DFT results

compound; space group; functional; result
Ca2MnSbO6; P-1; r²SCAN+U; "Mn 3d orbital occupancy per atom 4.9; barycentre of the filled part of the Mn 3d band referenced to the valence band edge Ev -3.84 eV; Sb 5s orbital occupancy per atom 0.7; barycentre of the filled part of the Sb 5s band referenced to the valence band edge Ev -8.81 eV; Sb 5p orbital occupancy per atom 1.1; barycentre of the filled part of the Sb 5p band referenced to the valence band edge Ev -5.55 eV"
CaBi2O5; P21/c; r2SCAN meta-GGA; "Bi 6s orbital occupancy per atom 1.4; barycentre of the filled part of the Bi 6s band referenced to the valence band edge Ev -8.76 eV; Bi 6p orbital occupancy per atom 1.2; barycentre of the filled part of the Bi 6p band referenced to the valence band edge Ev -3.85 eV; O 2p orbital occupancy per atom 5.0; barycentre of the filled part of the O 2p band referenced to the valence band edge Ev -2.41 eV"
Cs3LaBi2S6; C2/m; r²SCAN+rVV10; "Cs 5p orbital occupancy per atom 6.0; barycentre of the filled part of the Cs 5p band referenced to the valence band edge Ev -8.10 eV; La 5d orbital occupancy per atom 1.7; La 4f orbital occupancy per atom 0.2; barycentre of the filled part of the La 4f band referenced to the valence band edge Ev -0.94 eV; Bi 6s orbital occupancy per atom 2.0"
Ca(HF)(AsF6)2; P21/c; r2SCAN meta-GGA; "As 4s orbital occupancy per atom 0.6; barycentre of the filled part of the As 4s band referenced to the valence band edge Ev -8.44 eV; As 4p orbital occupancy per atom 0.9; barycentre of the filled part of the As 4p band referenced to the valence band edge Ev -4.65 eV; H 1s orbital occupancy per atom 0.2; barycentre of the filled part of the H 1s band referenced to the valence band edge Ev -5.11 eV"
Na2RuTeO6; R3; r2SCAN meta-GGA; "Ru 4d orbital occupancy per atom 5.8; barycentre of the filled part of the Ru 4d band referenced to the valence band edge Ev -3.73 eV; Te 5s orbital occupancy per atom 0.8; barycentre of the filled part of the Te 5s band referenced to the valence band edge Ev -10.74 eV; Te 5p orbital occupancy per atom 1.3; barycentre of the filled part of the Te 5p band referenced to the valence band edge Ev -6.94 eV"
SrMg2Au2Ga2; R-3m; r2SCAN meta-GGA; "Au 5d orbital occupancy per atom 9.7; Au 5d-band center vs. EF (occupied states) -5.25 eV; Ga 4s orbital occupancy per atom 1.6; Ga 4s-band center vs. EF (occupied states) -6.35 eV; Ga 4p orbital occupancy per atom 3.0; Ga 4p-band center vs. EF (occupied states) -2.44 eV"
LaGaSn; Cc; r2SCAN meta-GGA; "La 5d orbital occupancy per atom 2.2; La 5d-band center vs. EF (occupied states) -2.34 eV; La 4f orbital occupancy per atom 0.1; La 4f-band center vs. EF (occupied states) -1.65 eV; Ga 4s orbital occupancy per atom 1.1; Ga 4s-band center vs. EF (occupied states) -6.92 eV"
Li2RhH4; I4/mmm; r2SCAN meta-GGA; "Rh 4d orbital occupancy per atom 8.5; Rh 4d-band center vs. EF (occupied states) -3.39 eV; H 1s orbital occupancy per atom 1.3; H 1s-band center vs. EF (occupied states) -5.58 eV"
Yb2YTaO7; Cmcm; r2SCAN meta-GGA; "Yb 5d orbital occupancy per atom 1.1; barycentre of the filled part of the Yb 5d band referenced to the valence band edge Ev -3.38 eV; Yb 4f orbital occupancy per atom 13.1; barycentre of the filled part of the Yb 4f band referenced to the valence band edge Ev -1.40 eV; Y 4d orbital occupancy per atom 1.1; barycentre of the filled part of the Y 4d band referenced to the valence band edge Ev -3.02 eV"
La8CoPdPt2; P2/m; r2SCAN meta-GGA; "Pd 4d orbital occupancy per atom 9.2; Pd 4d-band center vs. EF (occupied states) -3.72 eV; Pt 5d orbital occupancy per atom 8.8; Pt 5d-band center vs. EF (occupied states) -3.98 eV"
LiAc2NbO6; P21/c; r2SCAN meta-GGA; "O 2p orbital occupancy per atom 4.8; barycentre of the filled part of the O 2p band referenced to the valence band edge Ev -1.60 eV"
UOs2; Fd-3m; r2SCAN meta-GGA; "U 6d orbital occupancy per atom 2.9; U 6d-band center vs. EF (occupied states) -3.24 eV; U 5f orbital occupancy per atom 2.9; U 5f-band center vs. EF (occupied states) -0.93 eV; Os 5d orbital occupancy per atom 6.8; Os 5d-band center vs. EF (occupied states) -3.15 eV"
thiospinel Co2MnS4; -; r2SCAN meta-GGA; "Co 3d orbital occupancy per atom 7.6; barycentre of the filled part of the Co 3d band referenced to the valence band edge Ev -1.51 eV; Mn 3d orbital occupancy per atom 5.3; barycentre of the filled part of the Mn 3d band referenced to the valence band edge Ev -2.66 eV; S 3p orbital occupancy per atom 4.6; barycentre of the filled part of the S 3p band referenced to the valence band edge Ev -3.59 eV"
Bi3GaTe6; Cmc21; r²SCAN+rVV10; "Bi 6s orbital occupancy per atom 2.0; barycentre of the filled part of the Bi 6s band referenced to the valence band edge Ev -10.80 eV; Bi 6p orbital occupancy per atom 2.5; Ga 4s orbital occupancy per atom 1.2; barycentre of the filled part of the Ga 4s band referenced to the valence band edge Ev -7.07 eV; Ga 4p orbital occupancy per atom 1.9"
Hf2CuIn; P4/mmm; r2SCAN meta-GGA; "In 5p orbital occupancy per atom 2.3; In 5p-band center vs. EF (occupied states) -3.22 eV"
CaAcInBr6; P-31c; r²SCAN+rVV10; "In 5s orbital occupancy per atom 2.0; barycentre of the filled part of the In 5s band referenced to the valence band edge Ev -2.20 eV; In 5p orbital occupancy per atom 0.8; Ac 6d orbital occupancy per atom 1.6; Ac 5f orbital occupancy per atom 0.4; barycentre of the filled part of the Ac 5f band referenced to the valence band edge Ev -2.17 eV"